| compound | space group | case | method | remark | result | experiment |
|---|---|---|---|---|---|---|
| Sr2ZrTiO6 | I4/m, No. 87 | - | GGA-PBE | - | calculated minimum direct energy gap 2.716 eV | - |
| tetragonal BaNi2As2 | I4/mmm | (101) surface, 11.6 Å film | GGA-PBE | - | work function φ 4.11 eV | - |
| In5NP3As(010) surface | Imm2, No. 44 | 4.1 Å slab | LDA | doubtful: it includes the strain energy of another functional's geometry | E_surf 0.64 J/m^2 | - |
| Al2TaNbN4O2 | P1, No. 1 | C on the N site (site 2 of 4), doped with 6.25% carbon | GGA-PBE | - | total magnetization of the cell 1 μB; maximum local spin moment 0.389 μB | - |
| cubic CsHgCl3 | Pm-3m, No. 221 | - | PET-MAD-S 1.6 (machine-learned potential) | - | G_Hill 13.87 GPa; Hill-averaged Young's modulus 36.26 GPa; C11 52.58 GPa; C12 20.84 GPa; C44 12.67 GPa; Poisson's ratio (Hill) 0.308 | - |
| antifluorite Mg2Ge(111) surface | Fm-3m, No. 225 | 11.0 Å slab | GGA-PBEsol | - | electron affinity (EA) 2.87 eV | - |
| InAlP2(010) surface | Pmc21, No. 26 | 13.8 Å slab | SevenNet-l3i5 (machine-learned potential) | - | E_surf 0.66 J/m^2 | - |
| SnPtS4 | C2/m, No. 12 | 2D form, layer count 3 | rev-vdW-DF2 | - | ionization potential (IP) 6.17 eV | - |
| WMo2C3 | P-6m2, No. 187 | - | r²SCAN | - | electronic DOS in a window of about ±0.4 eV centered on the Fermi energy 0.196 states/eV per atom | - |
| SnO2(0001) surface | P3221, No. 154 | 10.4 Å slab | r²SCAN | - | ionization potential (IP) 7.64 eV | SnO2 (P42/mnm): ionisation energy 8.6 eV |
| Au3Ag(010) surface | C2/m, No. 12 | 4.3 Å slab | GGA-PBEsol | doubtful | electronic DOS in a window of about ±0.2 eV centered on the Fermi energy 0.427 states/eV per atom | - |
| HfZrTiGeO8 | I-4, No. 82 | neutral interstitial O, 24-atom supercell, elemental reference states | MACE-MPA-0 (machine-learned potential) | - | formation energy E_f 2.10 eV | - |
| GaAl2As3(100) surface | Imm2, No. 44 | 12.1 Å slab | GGA-PBE | - | ionization potential (IP) 5.18 eV | - |
| CrTe | - | (10-10) film, about 10 Å thick | GGA-PBEsol | - | lattice parameter a 4.057 Å; unit-cell parameter b 6.040 Å; average nearest-neighbour interatomic distance 2.772 Å; distance between the outermost atomic planes 9.410 Å | - |
| WNbS2Se2 | P-6m2, No. 187 | As on the Se site, doped with 25% arsenic | GFN1-xTB (tight binding) | - | electronic DOS in a window of about ±0.4 eV centered on the Fermi energy 0.647 states/eV per atom | - |
| kyanite (Al2SiO5) | - | neutral Al monovacancy (site 3 of 4), 32-atom supercell, elemental reference states | PET-OMat-S (machine-learned potential) | - | formation energy E_f 12.50 eV | - |
| WMoVS6 | Cm, No. 8 | 2D form, number of layers: 1 | r2SCAN+rVV10 | - | calculated electronic band gap 0.00 eV | - |
| Cd4MgHg3S4Se4 | P3m1 | - | GGA-PBE | - | electron effective mass 0.05 mₑ | - |
| BaCdAlSi2 | P3m1, No. 156 | neutral Cd monovacancy, periodic cell with 30 atoms | GGA-PBE | - | mean outward displacement of first-shell atoms from the defect site -1.069 Å; largest displacement magnitude among host-lattice atoms 1.190 Å | - |
| α-Ti | P63/mmc | (10-10) surface, 10.2 Å film | GGA-PBEsol | - | work function φ 3.93 eV | Ti (P63/mmc): work function 4.33 eV (approximate) |
| TiN | I4/mmm, No. 139 | neutral Ti monovacancy, 32-atom simulation cell, -1% equibiaxial strain parallel to (001) | GGA-PBEsol | - | mean outward displacement of first-shell atoms from the defect site 0.029 Å; largest displacement magnitude among host-lattice atoms 0.059 Å | - |
| In2BrI | Amm2 | sheet, 1 layer | HSE06@PBE | - | calculated minimum direct energy gap 2.518 eV | - |
| α-PbO | P4/nmm, No. 129 | neutral Pb monovacancy, O-rich environment, 32 atoms per supercell | rev-vdW-DF2 | - | formation energy E_f 1.66 eV | - |
| ScGaAl2P4 | Pm | - | r²SCAN | - | formation energy -0.75 eV atom⁻¹ | - |
| GeSiO4 | P21/c, No. 14 | neutral O monovacancy (next to 1 Ge and 2 Si), 36-atom supercell, elemental reference states | revPBE | doubtful: it includes the strain energy of another functional's geometry | formation energy E_f 4.56 eV | - |
| Ga3Sb2P(010) surface | Imm2, No. 44 | 18.7 Å slab | GGA-PBE | - | ionization potential (IP) 4.37 eV | - |
| Nb3CN2 | Amm2 | - | PET-MAD-S 1.6 (machine-learned potential) | - | cell volume per atom 11.8 Å3/atom | - |
| Li6AgZn(10-10) surface | R-3m, No. 166 | 3.9 Å slab | r²SCAN | - | work function φ 2.60 eV | - |
| SnSi6C7 | R3m, No. 160 | - | r²SCAN | - | calculated widest DOS gap near the Fermi level E_F 0.797 eV; calculated E_gap (HOMO-LUMO) 0.797 eV | - |
| WP | P-6m2, No. 187 | - | PW91 | - | electronic DOS in a window of about ±0.4 eV centered on the Fermi energy 0.379 states/eV per atom | - |
| HfGeO4 | P2/c, No. 13 | - | HSEsol | - | calculated electronic band gap 5.25 eV | - |
| hcp Ag | P63/mmc | (0001) surface, 7.1 Å film | LDA | - | E_surf 1.19 J/m^2 | Ag (Fm-3m): mean surface energy 1.14 J/m² (crystal-vapor) |